{"compound": "ScTiW2C4", "space_group": "P-3m1, No. 164", "method": "r²SCAN", "formation energy from the elements [eV per atom]": -0.53}
{"compound": "Li5MgHf18N24", "space_group": "Cm, No. 8", "method": "r²SCAN", "formation energy from the elements [eV per atom]": -1.82}
{"compound": "LuTiN2", "space_group": "R-3m, No. 166", "method": "r²SCAN", "formation energy from the elements [eV per atom]": -1.91}
{"compound": "KBa2Nb4O12", "space_group": "I4/mmm, No. 139", "method": "r²SCAN", "formation energy from the elements [eV per atom]": -3.01}
{"compound": "Ba8Bi6O21", "space_group": "P-1, No. 2", "method": "r²SCAN", "formation energy from the elements [eV per atom]": -2.06}
{"compound": "Pb2Pt2O7", "space_group": "Fd-3m, No. 227", "method": "r²SCAN", "formation energy from the elements [eV per atom]": -0.89}
{"compound": "ullmannite-type IrSbS", "method": "r2SCAN+rVV10", "formation energy from the elements [eV per atom]": -0.60}
{"compound": "ordered Cd0.5Zn0.5Sb", "space_group": "Pca21, No. 29", "method": "r²SCAN", "formation energy from the elements [eV per atom]": -0.08}
{"compound": "Cu2Hg2Cd2In2SnS9", "space_group": "P1, No. 1", "method": "r2SCAN+rVV10", "formation energy from the elements [eV per atom]": -0.53}
{"compound": "Zr7N6F2", "space_group": "P-3m1", "method": "r²SCAN", "formation energy from the elements [eV per atom]": -2.17}
{"compound": "HfTaMo2C4", "space_group": "R-3m, No. 166", "method": "r²SCAN", "formation energy from the elements [eV per atom]": -0.40}
{"compound": "Ba8CuZnGa2N8", "space_group": "Pmmm, No. 47", "method": "optB86b-vdW", "formation energy from the elements [eV per atom]": -0.60}
{"compound": "Ta3V5O15", "space_group": "P-1, No. 2", "method": "r2SCAN+U", "formation energy from the elements [eV per atom]": -2.83}
{"compound": "BiCu2O2(AsO4)", "space_group": "Pnma, No. 62", "method": "r2SCAN+U", "formation energy from the elements [eV per atom]": -1.22}
{"compound": "CuBeSi", "space_group": "F-43m, No. 216", "method": "r²SCAN", "formation energy from the elements [eV per atom]": 0.16}
{"compound": "Ca2Mn3O8", "space_group": "R-3m, No. 166", "method": "HSE", "formation energy from the elements [eV per atom]": -2.18}
{"compound": "Y4Al2O9", "space_group": "P21/c", "method": "r2SCAN0", "formation energy from the elements [eV per atom]": -3.76}
{"compound": "AuTaO3", "space_group": "R3c, No. 161", "method": "r2SCAN+rVV10", "formation energy from the elements [eV per atom]": -1.92}
{"compound": "Ge4Se3", "space_group": "P-31m", "method": "HSE", "formation energy from the elements [eV per atom]": -0.18}
{"compound": "Ti6Sn2C", "space_group": "P-3m1, No. 164", "method": "r²SCAN", "formation energy from the elements [eV per atom]": -0.54}
{"compound": "KLuMg6Se2S6", "space_group": "R-3m, No. 166", "method": "HSE", "formation energy from the elements [eV per atom]": -1.63}
{"compound": "LiPdH3", "space_group": "Pm-3m, No. 221", "method": "GGA-PBEsol", "formation energy from the elements [eV per atom]": -0.35}
{"compound": "Ba3Ta4O12", "space_group": "Im-3m, No. 229", "method": "r²SCAN", "formation energy from the elements [eV per atom]": -3.21}
{"compound": "HfTa2Nb5", "space_group": "P4/mmm, No. 123", "method": "r²SCAN", "formation energy from the elements [eV per atom]": 0.04}
{"compound": "Cu2AsO4", "space_group": "Pnma, No. 62", "method": "r2SCAN+U", "formation energy from the elements [eV per atom]": -1.06}
{"compound": "Sc2CuSi3", "space_group": "P-6m2, No. 187", "method": "r²SCAN", "formation energy from the elements [eV per atom]": -0.57}
{"compound": "Mg2ZnSe6", "space_group": "P21/c, No. 14", "method": "r2SCAN+rVV10", "formation energy from the elements [eV per atom]": -0.80}
{"compound": "HgSbAs", "space_group": "R3m, No. 160", "method": "r2SCAN+rVV10", "formation energy from the elements [eV per atom]": 0.07}
{"compound": "Ag2MgSiTe4", "space_group": "I-4, No. 82", "method": "r²SCAN", "formation energy from the elements [eV per atom]": -0.34}
{"compound": "Mn16Ge3SbTe8", "space_group": "C2/m", "method": "r²SCAN", "formation energy from the elements [eV per atom]": -0.38}
{"compound": "Be2GeB2O7", "space_group": "Imm2, No. 44", "method": "r²SCAN", "formation energy from the elements [eV per atom]": -2.43}
{"compound": "ThSi3O8", "space_group": "C2/m, No. 12", "method": "r²SCAN", "formation energy from the elements [eV per atom]": -3.18}